{"compound": "AgBSe2", "space_group": "Cc", "method": "r2SCAN shifted to the HSE06 gap", "computed absorption threshold measured from the band-gap energy [eV]": 0.50, "direct absorption onset at α = 10 μm⁻¹ [eV]": 2.55, "absorption coefficient at 589 nm from direct transitions [per μm]": 0.00, "ideal solar cell efficiency for a 0.5 μm thick absorber with direct absorption only [%]": 10.5}
{"compound": "Sr2Pb2ErCu3O8", "space_group": "P4/mmm", "method": "r2SCAN+U", "average QTAIM charge of Sr [e]": 1.61, "average QTAIM charge of Pb [e]": 1.17, "average QTAIM charge of Er [e]": 2.20, "average QTAIM charge of Cu [e]": 0.91, "average QTAIM charge of O [e]": -1.31}
{"compound": "Ca3EuN2I2", "space_group": "Pm", "method": "r²SCAN", "me* (18° from [100]) [m_e]": 0.55, "electron effective mass along b [m_e]": 0.65, "effective electron mass at 18° to the ab-plane normal [m_e]": 0.92}
{"compound": "Sn2InCuSe5", "space_group": "Cmc21", "method": "r2SCAN+rVV10", "mean energy of the filled tin 5s states measured from the Fermi level [eV]": -6.11, "number of 5p electrons per tin atom in filled states": 1.9, "number of 4p electrons per selenium atom in filled states": 4.5, "mean energy of the filled selenium 4p states measured from the Fermi level [eV]": -2.74}
{"compound": "Zn2Hf3Y2", "space_group": "R3m", "method": "r²SCAN", "perceptual lightness L*": 78, "colour parameter a*": 1, "color parameter b*": -1, "colour coordinate C* (CIELAB)": 1}
{"compound": "La2OSe2", "space_group": "Ibam", "method": "r²SCAN", "ΔHf [eV per atom]": -2.87}
{"compound": "ordered Zn3In0.25Ga1.75", "space_group": "R-3m", "method": "r²SCAN", "Re(ε) at 633 nm": -46, "Im(ε) at 633 nm": 27}
{"compound": "Y6Ge2As3Te", "space_group": "C2/m", "method": "r2SCAN+rVV10", "σ_abs/V for a small spherical nanoparticle in water at λ = 400–700 nm [μm²/μm³]": 14, "σ_abs/V for a small spherical nanoparticle in water at λ = 700–1350 nm [μm²/μm³]": 9.3}